formula	symmetry	functional	remark	heat of formation [eV per atom]	experiment
InAu3Ba	I4mm	HSE06	-	-0.51	-
PtNiLa2Si2	Pc	optB88-vdW	doubtful: it includes the strain energy of another functional's geometry	-0.95	-
CaAu2SiSe2Te2	C2	PBEsol	doubtful: the cell's symmetry or starting geometry may have kept it from a lower structure	-0.47	-
MnCdS2	Pmm2	r2SCAN	not the ground state	-0.96	-
Ni2HfAs2	P-3m1	HSE06	-	-0.68	-
AgNO3	R-3c	PBEsol	-	-0.32	AgNO3 (Pbca): formation enthalpy = -124.4 kJ/mol (298 K)
Zn3RhZr3Ge2	P-62m	r2SCAN	-	-0.70	-
In2AgBa	R3m	WC	-	-0.33	-
Zn3CdS3Se	R3m	WC	doubtful: it includes the strain energy of another functional's geometry	-0.70	-
PoAlGaTe4	I-4	r2SCAN	-	-0.38	-
NbTaCN	Pmma	r2SCAN+rVV10	doubtful: it includes the strain energy of another functional's geometry	-1.01	-
MnCs2Cl4Br2	I4/mmm	rSCAN	doubtful: it includes the strain energy of another functional's geometry	-1.66	-
Ni4AgZr	F-43m	HSE06	-	-0.25	-
SrCO3	Imm2	RPA@r2SCAN	-	-2.40	SrCO3 (strontianite, Pnma): formation enthalpy = -1218 kJ/mol (298 K)
ZnRbSbI6	P312	SCAN	doubtful: it includes the strain energy of another functional's geometry	-0.85	-
LaH2Br	R-3m	rev-vdW-DF2	-	-1.24	-